Simulation summary

* PtPd6Ag (space group Fm-3m, no. 225), Fe at the Pd position (Fe(Pd)), 1 of 24 replaced: vdW-DF-C09 spin polarisation near the Fermi level -5.69 %, maximum local spin moment 3.316 μ_B
* Ti₂Sn (space group P6₃/mmc), erbium dopant on a tin site, x_Er = 25%: MVS spin polarisation near the Fermi level 2.62 %, total spin moment per cell 2.062 μ_B, maximum local spin moment 3.444 μ_B
* NpOS (space group P4/nmm), P substituting for S, 1 in 8: HSE (remark: doubtful) spin polarisation near the Fermi level 96.44 %
* (10-11) FeRh4Si2 surface (space group R-3m, no. 166), film 3.5 angstroms in thickness: GGA-PBEsol (remark: doubtful) spin polarisation near the Fermi level -29.34 %
* GeTiTe3 (space group R-3), sheet, 1 layer: rVV10 (remark: doubtful) spin polarisation near the Fermi level 59.53 %
* NdP5 (space group P21/m, no. 11): N12 spin polarisation near the Fermi level 76.21 %, maximum local spin moment 3.083 μ_B
* Mn2Fe3Pd3Ni2 (space group P4mm), (110) surface, 5.7 Å film: r²SCAN (remark: not the ground state; doubtful) spin polarisation near the Fermi level -45.42 %
* Ru2CoNi2Al5 (space group P4/mmm), (110) surface, 4.2 Å film: GGA-PBEsol spin polarisation near the Fermi level -1.84 %, maximum local spin moment 0.040 μ_B
* Ta2W2Se7Te (space group Pm), Fe substituting for Ta (next to 5 Se and 1 Te), 1 in 4: r²SCAN+rVV10 (remark: doubtful: the run may have ended in a false, metastable or unconverged electronic or spin state) spin polarisation near the Fermi level 17.80 %, total spin moment per cell 0.986 μ_B
* SrSc2FeO6 (space group R-3, no. 148), Ru at the Fe position (Ru(Fe)), 1 of 4 replaced: GGA-PBEsol spin polarisation near the Fermi level -46.18 %
* Fe5Co4Ge (space group C2/m): r²SCAN spin polarisation near the Fermi level 6.02 %, maximum local spin moment 3.057 μ_B
* Sr3LaFe4O12 (space group Im-3m, no. 229), neutral missing Sr atom (V(Sr)), supercell of 40 atoms: r²SCAN (remark: doubtful) spin polarisation near the Fermi level 6.93 %, total spin moment per cell 31.26 μ_B